According to transition-state theory on RPBE with PBEsol's prefactor, a single Mo adatom at a close-packed Mo(110) step with Ni occupying half of the edge sites in alternation (remark: the same calculation in r2SCAN+rVV10 missed its lab check on barriers; the adatom is metastable, as it's lower once it enters or rearranges the surface; the added element's arrangement is assumed; the prefactor is assumed, and may be tenfold off) has an exchange rate per path for step descent at 25 °C of 3.8e+08 s⁻¹, an exchange rate per path for step descent at 100 °C of 2.1e+09 s⁻¹, an exchange rate per path for step descent at 250 °C of 1.5e+10 s⁻¹ and an exchange rate per path for step descent at 400 °C of 4.6e+10 s⁻¹.
According to transition-state theory on RPBE, a single Cu adatom at a square-microfacet (A-type) step on the Ni(111) surface (remark: the same calculation in r2SCAN+rVV10 missed its lab check on barriers; the prefactor is assumed, and may be tenfold off) has an exchange rate per path for step descent at 25 °C of 48 s⁻¹, an exchange rate per path for step descent at 100 °C of 6400 s⁻¹, an exchange rate per path for step descent at 250 °C of 1.7e+06 s⁻¹ and an exchange rate per path for step descent at 400 °C of 3.6e+07 s⁻¹.